[GGA-PBEsol] CaPd2As2, (100) surface slab, ~9 Å thick, indexed on the ordered crystal's axes, outermost As replaced by P: average nearest-neighbor distance = 2.485 Å, thickness d from the bottommost to the topmost atom = 6.395 Å, minimum distance d_min from a substitution site to any atom in the rest of the slab = 2.367 Å
[r2SCAN meta-GGA] orthorhombic Sn4Ge2HfSiO16 in Fmmm, No. 69: enthalpy of formation = -2.2 eV/atom
[GGA-PBE] trigonal Si2CGe(11-20) surface in P3m1, No. 156, 3.5 Å thick: calculated lowest direct band-gap energy E_dir = 0.161 eV
[DFT-LDA] cubic Si3As4 in P-43m, No. 215, neutral H_i, supercell of 28 atoms: largest atomic shift in the host crystal = 0.435 Å
[revPBE] rutile TiO2, with -1.2% equibiaxial strain applied parallel to (001): calculated widest band gap in the vicinity of the Fermi level = 1.770 eV, calculated HOMO-LUMO energy gap ΔE_HL = 1.770 eV; vs lab value: unstrained TiO2 (rutile, P42/mnm): band gap = 3.0 eV (bulk)
[RPBE] monoclinic PtNiSi2 in Pm, No. 6: electronic DOS in a window of about ±0.4 eV centered on the Fermi energy = 0.323 states/eV per atom
[GGA-PBE] orthorhombic NiSi(010) surface in Pmmn, No. 59, 11.4 Å thick: average nearest-neighbor distance = 2.329 Å, slab thickness d between the centres of the outermost atoms = 9.870 Å, smallest interatomic separation = 2.280 Å
[HSE06 hybrid DFT] Mg4SiGe in R-3m, neutral Si vacancy, under +1.6% of biaxial strain in the (0001) plane ({111} on the underlying cubic axes), 24-atom cell: calculated HOMO-LUMO energy gap ΔE_HL = 0.000 eV
[GGA-PBEsol] orthorhombic tridymite (SiO2) in C2221, (110) surface, 4.4 Å film: ionization potential (IP) = 8.4 eV; vs lab value: SiO2 (amorphous): ionisation energy = 9.4 eV
[SevenNet-0 (machine-learned potential)] rutile MgF2 in P42/mnm, (100) surface, 4.7 Å film: specific surface energy = 0.7 J/m^2
[DFT-LDA] LiCaP in P31m, neutral Li vacancy, 27-atom cell: calculated widest band gap in the vicinity of the Fermi level = 1.277 eV, calculated HOMO-LUMO energy gap ΔE_HL = 0.000 eV
[DFT-LDA] PbCdI4 in P3m1: calculated widest band gap in the vicinity of the Fermi level = 1.677 eV, calculated HOMO-LUMO energy gap ΔE_HL = 1.677 eV
[RPBE] monoclinic ordered Hf0.5Zr0.5O2 in Pc, No. 7 (remark: doubtful: it includes the strain energy of another functional's geometry): ΔE_mix vs. P21/c HfO2 and P21/c ZrO2 = -0.772 meV per atom
[SevenNet-l3i5+D3(BJ) (machine-learned potential)] trigonal Cd2MnS3 in P3m1, No. 156 (remark: not the ground state): enthalpy of formation = -0.7 eV/atom
[MACE-MPA-0 (machine-learned potential)] layered LiTiO2(11-20) surface, 7.2 Å thick: specific surface energy = 1.2 J/m^2
[optB88-vdW] rhombohedral ordered InGaSb0.5As0.5Bi in R3m, No. 160: electronic DOS in a window of about ±0.4 eV centered on the Fermi energy = 0.131 states/eV per atom
[GGA-PBE] rock-salt ZrN(001) surface, 4.6 Å thick: average nearest-neighbor distance = 2.241 Å, slab thickness d between the centres of the outermost atoms = 2.350 Å, smallest interatomic separation = 2.241 Å
[GGA-PBE] Hf2Ag in I4/mmm, (100) surface, 8.0 Å film: specific surface energy = 1.9 J/m^2
[GGA-PBEsol] rhombohedral ordered CoGe0.25Si0.75 in R3, No. 146, Ga_Ge, site fraction 1/4: ΔE_sub = -0.1 eV
[GGA-PBE] orthorhombic TaNb2C3 in Immm, No. 71: lattice parameter a = 3.169 Å, b lattice parameter = 4.480 Å, c lattice constant = 9.511 Å
[HSE06+D3(BJ)] PbSi2N4 in I-42d, Sb substituting for Pb, 1 in 4 (remark: doubtful: the moment doesn't fit the electron count, so bands are partly filled on this k-mesh): calculated widest band gap in the vicinity of the Fermi level = 1.056 eV, calculated HOMO-LUMO energy gap ΔE_HL = 0.000 eV, cell spin magnetic moment = 0.748 μ_B, max. atomic spin moment m_s = 0.157 μ_B
[HSE06 hybrid DFT] MgSnGe4O6, isolated sheet (remark: doubtful): ionization potential (IP) = 6.0 eV
[PET-OMat-S (machine-learned potential)] tetragonal SrAg2AlSb in I4mm, No. 107: G_Hill = 21.87 GPa, VRH Young's modulus = 57.38 GPa, C11 = 79.84 GPa, C12 = 26.83 GPa, C13 = 43.05 GPa, C33 = 74.03 GPa
[GGA-PBEsol] tetragonal HfNi2Si2 in I4/mmm, No. 139: lattice parameter a = 3.718 Å, c lattice constant = 9.620 Å, crystal density = 8.790 g/cm^3, average nearest-neighbor distance = 2.369 Å, smallest interatomic separation = 2.245 Å